Computed values

- maldonite (Au2Bi): DFT (r2SCAN) magnetic moment 0.00 Bohr magnetons per atom
- K2Pb2O3 in I213, (411) facet: r²SCAN+rVV10 (remark: perhaps lowered by a distortion) E_surf 0.58 J m⁻²
- elpasolite K2LiAlF6: DFT (r2SCAN) volumetric mass density 3.15 g cm⁻³, energy above the lowest-energy combination of other phases -34 meV per atom, energy of cohesion 4.71 eV atom⁻¹; vs lab value: K2LiAlF6 (high-temperature form, P3m1): density = 2.996 g/cm³ (single crystal, directly measured density)
- V12Al3C8 in P63/mcm: DFT (r2SCAN) magnetic moment 0.00 Bohr magnetons per atom
- Fe2Ni3 in I4/mmm, element: N: the filling of voids (a learned potential's choice of filling) nitrogen atoms accommodated per host formula unit 2
- C15b HfNi5: OFR2 heat of formation -0.34 eV atom⁻¹
- Y4NiMn3O12 in P-1: DFT (r2SCAN) magnetic moment 0.65 Bohr magnetons per atom
- La2ZnGa3 in Fmmm: DFT (r2SCAN) maximum local magnetic moment 0.06 Bohr magnetons, magnetic polarization J 0.03 T, Fermi-level spin polarization magnitude 3 %
- BaSc2F8 in C2: hybrid DFT (HSE06) calculated direct gap E_g^dir 8.89 eV
- LiC3H2N7·H2O in P-1: r²SCAN+rVV10 bulk modulus B 33 GPa
- SmEuIr4 in F-43m: DFT (r2SCAN) volumetric mass density 16.18 g cm⁻³, energy above the lowest-energy combination of other phases 4 meV per atom, DOS at E_F 1.27 per eV per atom
- Y2FeAl4Ge2 in I4/mmm: DFT (r2SCAN) maximum local magnetic moment 1.18 Bohr magnetons, magnetic polarization J 0.00 T, Fermi-level spin polarization magnitude 0.00 %, energy advantage of parallel spin alignment over the best alternative arrangement -48 meV per magnetic atom
- ilmenite-type MgMnO3: the RPA on the spins' coupling (on r²SCAN+U's orbitals) energy of antiparallel relative to parallel spins in the random phase approximation -5 meV per magnetic atom
- Ti4TaRe in C2/m: DFT (r2SCAN) modulus of rigidity (G) 68 GPa, Young's modulus (Y) 178 GPa
- xenotime YPO4 in I41/amd: DFT (r2SCAN) heat of formation -3.30 eV atom⁻¹
- ZrPt2Cu in P4/mmm: DFT (r2SCAN) magnetic moment 0.00 Bohr magnetons per atom